r²SCAN run on ruthenium aluminide [Pm3̄m], Cr diffusion via vacancies, occupying the Al lattice site, associated with a missing Al atom (remark: not checked against measurements; activation energies built on it missed their lab check) finished: migration energy for three-dimensional diffusion = 3.70 eV, peak energy of the highest impurity–vacancy exchange step, measured from the most strongly bound impurity–vacancy pair = 3.70 eV
r²SCAN run on diffusion of the interstitial N along the coincidence interface of tetragonal WSi2(110) with Ta-terminated WC-type TaN(0001), coincidence-site match of 4:9 surface cells, θ = 0.2°, TaN strain 3.1%, 2.3% (remark: this method missed its lab check; an idealized interface) finished: migration barrier along [1̄11] = 2.42 eV, Ea for in-plane migration perpendicular to [1̄11] = 2.60 eV, migration barrier along the easiest direction, referenced to bulk = 1.54 eV, migration barrier in the easiest direction minus the bulk's, plus the segregation energy = -2.93 eV
r²SCAN run on diffusion of the interstitial N along the coincidence interface of tetragonal MoSi2(110) with Ru(0001), surface cell ratio 7:19, misorientation 4.2°, Ru strain ε1 = 1.6%, ε2 = 1.3% (remark: this method missed its lab check; an idealized interface) finished: migration barrier along [1̄11] = 1.64 eV, Ea for in-plane migration perpendicular to [1̄11] = 1.64 eV, migration barrier along the easiest direction, referenced to bulk = 0.68 eV, migration barrier in the easiest direction minus the bulk's, plus the segregation energy = -1.84 eV
r²SCAN run on divanadium nitride [P3̄1m], Reᵢ migration (remark: not checked against measurements) finished: migration barrier within the (001) plane = 1.71 eV, Em (3D), upper bound = 2.46 eV, highest saddle-point energy along the Re diffusion path relative to bulk Re = 7.80 eV
optB86b-vdW on r2SCAN geometries run on tantalum mononitride [P6̄2m], Mgᵢ migration (remark: not checked against measurements) finished: migration energy along [001] = 0.83 eV, migration energy for three-dimensional diffusion = 0.94 eV
HSE run on O-vacancy diffusion along the (011) twin boundary in m-HfO₂, Q = +2 (remark: the same calculation in r2SCAN missed its lab check; no finite-size charge correction; the two grains differ in potential) finished: migration barrier along [100] = 1.87 eV, Ea for in-plane migration perpendicular to [100] = 1.91 eV, migration barrier along the easiest direction, referenced to bulk = 1.03 eV
r²SCAN run on TiTaN2 [I41/amd], Bi migration by the vacancy mechanism, an ordered alloy, on N's site, paired with a vacancy of N (remark: not checked against measurements; activation energies built on it missed their lab check) finished: migration energy along [010] = 2.85 eV, Em (3D), upper bound = 2.88 eV, peak energy of the highest impurity–vacancy exchange step, measured from the most strongly bound impurity–vacancy pair = 1.37 eV
RPBE on r2SCAN geometries run on tantalum diboride [P6/mmm], Cd diffusion via vacancies, occupying the Ta lattice site, associated with a missing Ta atom (remark: not checked against measurements; a structure wasn't relaxed in its final electronic state; activation energies built on it missed their lab check) finished: migration barrier within the (001) plane = 5.79 eV, Em (3D), upper bound = 7.62 eV, peak energy of the highest impurity–vacancy exchange step, measured from the most strongly bound impurity–vacancy pair = 0.60 eV
optB86b-vdW on r2SCAN geometries run on RuSi [Pm-3m], Sc migration by the vacancy mechanism, on Si's site, paired with a vacancy of Si (remark: not checked against measurements; activation energies built on it missed their lab check) finished: migration energy for three-dimensional diffusion = 3.22 eV, peak energy of the highest impurity–vacancy exchange step, measured from the most strongly bound impurity–vacancy pair = 3.22 eV
DD-PBE0 run on diffusion of the O vacancy along the Σ3 (112)[1-10] symmetric tilt grain boundary in rock-salt MgO, Q = +2 (remark: the same calculation in r2SCAN missed its lab check; no finite-size charge correction) finished: migration barrier along [11̄0] = 1.51 eV, migration barrier along [111̄] = 1.54 eV, migration barrier along the easiest direction, referenced to bulk = -0.71 eV
RPBE on r2SCAN geometries run on diniobium nitride [P3̄1m], Mn diffusion via vacancies, occupying the Nb lattice site, associated with a missing Nb atom (remark: not checked against measurements; activation energies built on it missed their lab check) finished: migration barrier within the (001) plane = 2.67 eV, Em (3D), upper bound = 3.19 eV, peak energy of the highest impurity–vacancy exchange step, measured from the most strongly bound impurity–vacancy pair = 1.90 eV
RPBE run on diffusion of the interstitial H along the coherent interface of C54 TiSi2(001) with O-terminated α-quartz SiO2(0001), matched at 1:1 surface cells, rotated by 0.1°, SiO2 strained by -2.9% and -3.4%, with a the shortest axis and c the longest (remark: the same calculation in r2SCAN missed its lab check; an idealized interface) finished: migration barrier along [110] = 0.71 eV, Ea for in-plane migration perpendicular to [110] = 0.71 eV, migration barrier along the easiest direction, referenced to bulk = 0.33 eV, migration barrier in the easiest direction minus the bulk's, plus the segregation energy = -0.19 eV